Calculated properties

With MACE-MPA-0 (machine-learned potential), we obtain for Ag2CuNiIn4 (space group P-6m2, no. 187) (superlattice, 1/1 stacking) a bulk modulus of 63 GPa. With PBEsol+DMFT, we obtain for TaPd (space group P4/nmm, no. 129) a long-time d-shell moment in the paramagnet (maximum over sites) of 0.000 μB, a max. instantaneous d moment of 0.820 μB and a quasiparticle mass enhancement of 1.008.